Calculations on the Va_O defect in tetragonal YBiP2O8 (space group #119) (8i site at (0.32, 0, 0.1), under the growth conditions most favorable for the defect) with r2SCAN with HSE06 band edges (remark: further charges may be stable) yield a formation energy at the VBM for charge state +2 of -3.48 eV, a formation energy at the VBM for charge state +1 of -0.23 eV, a formation energy at the VBM for charge state 0 of 1.95 eV, a formation energy at the VBM for charge state -1 of 6.95 eV and a formation energy at the VBM for charge state -2 of 12.34 eV. With r²SCAN, we obtain for a (001)-oriented surface of monoclinic CaP4 (space group #14) (terminated by Ca over P, from the bulk band edges) an ionization energy of 3.83 eV. Calculations on a (10-1)-oriented surface of monoclinic Cr5UP3 (space group #11) (terminated by U over 2 Cr) with r²SCAN yield a direction-averaged surface stress (tensile positive) of -0.2 N/m. With HSE06, we obtain for Bi vacancy in α-Mg3Bi2 (space group P-3m1) (remark: further charges may be stable) a trap level Et − Ev (+/0) of 0.24 eV and a trap depth Ec − Et (+/0) of 0.00 eV. With r2SCAN+rVV10, we obtain for a (10-14)-oriented surface of rhombohedral NdTlTe2 (space group #166) (terminated by Te over TlNd, from the bulk band edges) (remark: 4f levels left out) an electron affinity of 3.43 eV. Calculations on a (110)-oriented surface of tetragonal MgCu2GeSe4 (space group #121) (terminated by MgGeSe2 over Se, from the bulk band edges) with HSE06 yield an ionization energy of 5.65 eV. Calculations on the Va_Er defect in tetragonal Bi2ErO4Cl (space group #123) with HSE06 (remark: further charges may be stable; 4f levels left out) yield a trap level Et − Ev (3+/+) of 0.40 eV, a trap depth Ec − Et (3+/+) of 2.05 eV, a trap level Et − Ev (+/3-) of 0.91 eV and a trap depth Ec − Et (+/3-) of 1.54 eV. With HSE06, we obtain for Zr migration by the interstitial mechanism in ZnS (zinc-blende, charge +2) (remark: this method missed its lab check) a 3D migration barrier of 0.81 eV. With HSE06, we obtain for the Y_La–Sr_La complex in hexagonal lanthanum sesquioxide a binding energy of the complex ((Sr_La–Y_La)^{0} formed from Sr_La^{0} + Y_La^{0}, energy cost of separating the pair) of 0.17 eV and a binding energy of the complex ((Sr_La–Y_La)^{-} formed from Sr_La^{-} + Y_La^{0}, energy cost of separating the pair) of 0.01 eV. With r²SCAN, we obtain for a complex of a Si vacancy defect and a vanadium dopant on a Si site in 4H-carborundum (remark: V_Si–v_Si(0) can rearrange into a lower defect; V_Si–v_Si can rearrange into a lower defect; v_Si can rearrange into a lower defect) a binding energy of the complex ((V_Si–Va_Si)^{0} formed from V_Si^{0} + Va_Si^{0}, energy cost of separating the pair) of 1.19 eV. Calculations on the Sn_Ge defect in orthorhombic Sn3GeO8 (space group #71) (growth conditions most conducive to defect formation) with r2SCAN with HSE06 band edges (remark: Its formation energy is below zero at every Fermi level, so either the crystal takes up this defect in bulk, or a competing phase that would limit it isn't listed) yield a formation energy at the VBM for charge state 0 of -0.24 eV. Calculations on the Al_Sc defect in monoclinic AlScLa2O6 (space group #14) with r2SCAN with HSE06 band edges yield a number of unpaired electrons (q = +2) of 0.00, a number of unpaired electrons (q = +1) of 1 and a number of unpaired electrons (q = 0) of 0.00. With r²SCAN, we obtain for the (010) surface of ZnVSF5 (space group P-1) (ending in S over 2 F) an E_vac − EF of 5.19 eV. Calculations on a (10-14)-oriented surface of rhombohedral RuGaF6 (space group #148) (terminated by F over F and GaRuF2, from the bulk band edges) with HSE06 yield an electron affinity of 5.58 eV. Calculations on Mg on Nd's site in Ba2NdSbO6 (space group R-3) with r2SCAN with HSE06 band edges yield a photoluminescence linewidth at 300 K for recombination of a conduction-band electron with the defect in charge state 0 of 0.65 eV. Calculations on the Li_Mg defect in inverse spinel magnesium gallium oxide (space group #74) with r2SCAN with HSE06 band edges (remark: further charges may be stable) yield a photoluminescence linewidth at 300 K for recombination of a conduction-band electron with the defect in charge state 0 of 0.69 eV. Calculations on a (001)-oriented surface of triclinic NaLiCO3 (sodium lithium carbonate) (space group #1) (terminated by Li over Li and O, from the bulk band edges) with HSE06 yield an electron affinity of -0.27 eV. With r2SCAN+rVV10 with HSE06 band edges, we obtain for the F_Se defect in cubic Zn4Te3Se (space group #215) (growth conditions most conducive to defect formation) a formation energy for EF in the middle of the band gap of 1.60 eV. With r²SCAN, we obtain for the (100) surface of La3InB (space group Pm-3m) (ending in LaIn over La2B) an E_vac − EF of 2.77 eV. With HSE06, we obtain for orthorhombic ZrGeTe4 (space group #36) a calculated bandgap in the monolayer limit of 1.27 eV. Calculations on N on O's site in ZnAl10O16 (space group R3m) (site 9b at 0.15 0.85 0.27, in the growth that favours it most) with r2SCAN with HSE06 band edges (remark: further charges may be stable) yield a formation energy for EF in the middle of the band gap of 1.54 eV. With r²SCAN, we obtain for a (100)-oriented surface of tetragonal PdNiFe2N (space group #123) (terminated by FePd over FeNiN) an E_vac − EF of 4.61 eV. With r²SCAN, we obtain for a (111)-oriented surface of orthorhombic Cu3Ba2LiO6 (space group #69) (terminated by O over LiCu2O3) a perpendicular relaxation of the outermost oxygen atoms away from the slab's central plane of -0.47 Å. Calculations on the Li_Zn defect in tetragonal AlZn2CuTe4 (space group #121) with HSE06 yield a trap level Et − Ev (0/-) of 0.05 eV and a trap depth Ec − Et (0/-) of 2.20 eV. Calculations on O on S's site in BiGa2S4 (space group P4/nnc) (in the growth that favours it most) with r2SCAN with HSE06 band edges (remark: further charges may be stable) yield a formation energy at the VBM for charge state +2 of -0.07 eV and a formation energy at the VBM for charge state 0 of 0.69 eV. Calculations on the Sc_Hf defect in hexagonal HfS2 (hafnium(IV) sulfide) (space group #194) (growth conditions most conducive to defect formation) with r2SCAN+rVV10 with HSE06 band edges (remark: further charges may be stable) yield a formation energy for EF in the middle of the band gap of 0.61 eV. With r²SCAN, we obtain for a (11-21)-oriented surface of hexagonal AgCaAs (space group #189) (terminated by AgAs over Ca and, on the other side, terminated by 2 As over 2 Ca) an averaged surface energy E_surf of 0.83 J m-2 and an average of the principal surface stresses (mean of both faces, tension positive) of 0.6 N/m. With r²SCAN, we obtain for a (101)-oriented surface of tetragonal Ni2SrSb2 (space group #139) (terminated by Sb over Ni) a direction-averaged surface stress (tensile positive) of 1.6 N/m. Calculations on a (001)-oriented surface of tetragonal In3Ru (space group #136) (terminated by RuIn over In, from the bulk band edges) with HSE06 yield an ionization energy of 4.44 eV. Calculations on the Cl_O defect in orthorhombic CsOH·2H2O (space group #29) (on the 4a site, fractional coordinates 0.2, 0.19, 0.69) with HSE06 yield a trap level Et − Ev (+/-) of 4.73 eV and a trap depth Ec − Et (+/-) of 1.70 eV. With r2SCAN with HSE06 band edges, we obtain for the Va_O defect in triclinic Ga3InO6 (space group #2) (crystallographic site 2i, (x, y, z) = (0.24, 0.32, 0.4)) (remark: further charges may be stable) a FWHM at 300 K of the luminescence from hole capture by a centre of charge 0 of 0.61 eV. Calculations on the Al_Si defect in anorthite (CAS2) (space group #2) (2i site at (0.4, 0.76, 0.45), under the growth conditions most favorable for the defect) with r2SCAN with HSE06 band edges yield a formation energy for EF in the middle of the band gap of 0.80 eV.